First-principles data

Crystal; Case; Functional; Remark; Transition level above valence band of monoclinic HfO2 (-1/-2) [eV]
Si on Hf's site near the interface of monoclinic HfO2(001) on amorphous SiO2; m-HfO₂, 0.4 Å from interface 2, 7×O coordination; HISS; "one site in one model; a metastable level in HSE06; includes a wider rearrangement of the stack; not converged with the cell's size; the same calculation in HSE06 missed its lab check"; 5.89